Simulation summary

With r2SCAN+rVV10, we obtain for Bi<sub>2</sub>AuF<sub>12</sub> in No. 2 a stiffness coefficient c<sub>44</sub> of 12.6 GPa, a stiffness coefficient c<sub>55</sub> of 15.7 GPa, a stiffness coefficient c<sub>66</sub> of 4.4 GPa, a stiffness coefficient c<sub>14</sub> of -2.6 GPa, a stiffness coefficient c<sub>15</sub> of -3.0 GPa and a stiffness coefficient c<sub>16</sub> of -1.3 GPa.
With r2SCAN+U, we obtain for trititanium pentaoxide in No. 12 a stiffness coefficient c<sub>44</sub> of 66.0 GPa, a stiffness coefficient c<sub>55</sub> of 85.5 GPa, a stiffness coefficient c<sub>66</sub> of 45.0 GPa, a stiffness coefficient c<sub>15</sub> of -1.3 GPa, a stiffness coefficient c<sub>25</sub> of 13.4 GPa and a stiffness coefficient c<sub>35</sub> of 52.9 GPa.
With r2SCAN+rVV10, we obtain for InF4 in C2/m a stiffness coefficient c<sub>44</sub> of 9.2 GPa, a stiffness coefficient c<sub>55</sub> of 6.6 GPa, a stiffness coefficient c<sub>66</sub> of 9.3 GPa, a stiffness coefficient c<sub>15</sub> of -8.1 GPa, a stiffness coefficient c<sub>25</sub> of 2.8 GPa and a stiffness coefficient c<sub>35</sub> of -1.7 GPa.
With r2SCAN+rVV10, we obtain for BaGeS3 in C2/m a stiffness coefficient c<sub>46</sub> of 3.6 GPa.